compound & case & theory & remark & electron energy at the peak of the ionisation cross section [eV] \\
\hline
gaseous EtCHO & name: propanal & binary-encounter-Bethe (BEB) theory on G0W0 levels//ωB97X-D3(BJ) & not checked against measurements & 81 \\